Calculated properties

bare TiN(100) surface relative to an amorphous Si3N4 surface with NH2 and NH densities of 4.3 and 4.3 nm⁻², initial uptake of RuO4 after the inhibitor trichloro(propyl)silane (100 Pa; a full layer wherever it stays), at 10 Pa precursor / transition-state theory on r2SCAN+rVV10 (no better than guessing on published processes) (remark: this method missed its lab check on sticking probabilities; first steps on ideal surfaces, not a film's selectivity; one patch of a glass that a learned potential made; the slab has a lower form; this approach missed its lab check on selectivity; uptake on Si3N4 may be too low; uptake on TiN(100) may be too high) / log10 of the uptake rate on TiN(100) over that on Si3N4 at 250 °C: 10.0 / log10 of the uptake rate on TiN(100) over that on Si3N4 at 350 °C: 9.2